{"compound": "HoCo3Cu2", "space_group": "P6/mmm, no. 191", "system": "(10-11)-oriented surface, half a plane of Co termination above Cu", "method": "r2SCAN", "out-of-plane displacement of outer cobalt atoms (positive away from the slab centre) [Å]": -0.13}
{"compound": "Pt5ZnAs", "space_group": "P4/mmm, no. 123", "system": "(101)-oriented surface, half a plane of Pt termination above Pt and Pt", "method": "r2SCAN", "out-of-plane displacement of outer platinum atoms (positive away from the slab centre) [Å]": -0.32}
{"compound": "FeIn3Ti2O10", "space_group": "P21", "system": "(100) surface, ending in O over O and 2 O", "method": "r2SCAN+U", "out-of-plane displacement of outer oxygen atoms (positive away from the slab centre) [Å]": 0.20}
{"compound": "dreyerite (BiVO4)", "system": "(100)-oriented surface, O termination above BiVO2", "method": "r2SCAN", "out-of-plane displacement of outer oxygen atoms (positive away from the slab centre) [Å]": -0.07}
{"compound": "NdNi2Sn2", "space_group": "P4/nmm, no. 129", "system": "(101)-oriented surface, Nd termination above NiSn", "method": "r2SCAN", "out-of-plane displacement of outer neodymium atoms (positive away from the slab centre) [Å]": -0.37}
{"compound": "NaNb3O8", "space_group": "Ibam, no. 72", "system": "(011)-oriented surface, O termination above O and 2 O", "method": "r2SCAN", "out-of-plane displacement of outer oxygen atoms (positive away from the slab centre) [Å]": 0.06}
{"compound": "CaRh2Ge2", "space_group": "I4/mmm, no. 139", "system": "(101)-oriented surface, half a plane of Ca termination above Rh", "method": "r2SCAN", "out-of-plane displacement of outer calcium atoms (positive away from the slab centre) [Å]": -0.26}
{"compound": "TbSb", "space_group": "Fm-3m", "system": "(110) surface, ending in TbSb over TbSb", "method": "r2SCAN+rVV10", "out-of-plane displacement of outer terbium atoms (positive away from the slab centre) [Å]": -0.21, "out-of-plane displacement of outer antimony atoms (positive away from the slab centre) [Å]": 0.17}